First-principles data

Cr$_{3}$GaN (space group #115) by r²SCAN => K$_{0}$ 128 GPa
LaIrIn$_{2}$ (space group #63) by r²SCAN => K$_{0}$ 90 GPa
WIrSi (space group #62) by r²SCAN => K$_{0}$ 290 GPa
Y2Ni3B6 (space group Cmmm) by GGA-PBE => K$_{0}$ 187 GPa
CsCl-type VMn by GGA-PBE => K$_{0}$ 243 GPa
Th$_{3}$O$_{4}$TeSe (space group #107) by r²SCAN => K$_{0}$ 81 GPa
L21 ScAg$_{2}$In by r²SCAN => K$_{0}$ 96 GPa
Cs$_{2}$SnO$_{3}$ (space group #63) by r²SCAN => K$_{0}$ 47 GPa